First-principles data

Within r²SCAN+U, CuPbF6 (space group P-1, triclinic) is found to have a mean Bader basin volume V_Bader of Pb of 13.0 Å3, a mean Bader basin volume V_Bader of Cu of 8.7 Å3 and a mean Bader basin volume V_Bader of F of 14.6 Å3.
Within r²SCAN, SiO2 (space group P213) is found to have a mean Bader basin volume V_Bader of Si of 2.7 Å3 and a mean Bader basin volume V_Bader of O of 19.0 Å3.